Computed values

Calculations on Ca4PBiO in I4mm with GGA-PBEsol yield an electron band mass of 0.23 mₑ.
Calculations on CuAg2Pt3 in P-3m1 (uniaxially strained by +1% along [11-20]) with PET-MAD-S 1.6 (machine-learned potential) yield a mean atomic volume of 15.3 Å3/atom.